Formula & Space group & System & Method & Result \\
\hline
Ac1 Ge3 Pd1 & I4mm & - & DFT-PBEsol & incompressibility 97 GPa \\
Ba3 O7 Ti2 & Fmm2 & - & DFT-r2SCAN & average volume per atom 14 Å³ per atom \\
Al2 Cd1 O4 (11$\bar{2}$0) & R$\bar{3}$ & - & DFT-r2SCAN & ionization potential 6.0 eV \\
C1 V2 & Pbcn & - & phonons alone in r2SCAN, at 300 K & conduction-electron mean free path at 300 K calculated with r2SCAN plus any correction for spin-orbit interaction 4.4 nm; resistivity due to electron-phonon scattering at 300 K 49.98 uOhm cm \\
Mg15Ti2O14NF4 & P2/m & - & r2SCAN, from the optical spectrum & Drude plasma frequency 2.04 eV \\
Ge1 Li1 O4 Zn2 & I$\bar{4}$2m & spin-orbit: if heavy & isotropic Eliashberg theory in r2SCAN & isotropic Eliashberg T$_c$ 8.0 K \\
As1 Ba1 Ca2 Cd5 Mg1 P5 & Cm & - & DFT-r2SCAN & m*$_{DOS}$,e 0.14 m_0; DOS effective mass m$_d$* for holes 0.77 m_0; smallest splitting between the lowest and next conduction bands near the conduction band minimum 0.24 eV; smallest principal value of the conduction-band effective mass tensor 0.14 m_0; effective electron mass m$_n$* in the direction of largest mass 0.17 m_0; magnitude of the exchange splitting of the conduction band edge 0.00 eV \\
CdGe7P2 & I-4m2 & - & r2SCAN+rVV10 & total magnetic moment per atom 0.0 μB per atom \\
GaSCl & Pbca & - & DFT-HSE06 & calculated direct band gap 4.66 eV; D$_{calc}$ 2.67 g cm⁻³; formation energy ΔE$_{cp}$ relative to the most competing phases -28 meV per atom \\
N3 Ti4 & P2/c & - & r2SCAN with the coupling to phonons & electronic specific heat coefficient γ calculated with r2SCAN 10.11 mJ/(mol K²) \\
Hg1 O5 Ti2 & P$\bar{1}$ & - & r2SCANh & average volume per atom 13 Å³ per atom \\
TaW3 & Fm-3m & start: PBEsol & G0W0@PBEsol & PBEsol+G0W0 quasiparticle lifetime of electrons 2 eV above the Fermi level 18.8 fs; electron inelastic mean free path at 2 eV (G0W0 on top of PBEsol) 13.2 nm; hole lifetime at 2 eV (G0W0 on PBEsol) 10.1 fs; hot-hole inelastic scattering length at 2 eV by G0W0 starting from PBEsol 4.3 nm; electron inelastic mean free path at 5 eV (G0W0 on top of PBEsol) 1.5 nm \\